crystal & space group & case & theory & result \\
\hline
triclinic C8H6O4S2 & P-1, triclinic & gap: HSE06, wavelength: 589, thickness: 500 & r2SCAN+D4 with independent particles and HSE06's gap, where absorption reaches 1 per μm & photon energy at α = 1 × 10⁴ cm⁻¹ 2.59 eV \\
orthorhombic Cs2MgPb4 intermetallic & Imm2, orthorhombic & - & DFT-PBE & magnetic moment 0.0 μB per atom \\
tetragonal Hf5GaSn2 intermetallic & I4/mcm, tetragonal & - & DFT-PBE & formation enthalpy -0.4 eV per atom \\
orthorhombic rubidium titanium fluoride (RbTiF5) & Imma, orthorhombic & - & r2SCAN+U & mass per unit volume 3.29 g/cm3 \\